| compound | symmetry | case | theory | remark | result | experiment |
|---|---|---|---|---|---|---|
| isoferroplatinum (FePt3) | - | - | LDA | not the ground state | magnetic moment 0.98 μB/atom | FePt3 (disordered fcc, Fm-3m): saturation moment per atom 1 μB (disordered by cold working, low temperature) |
| YSc2InN4 | I-4m2 | +0.75% (001) biaxial strain | HSEsol | - | computed lowest direct bandgap 1.782 eV | - |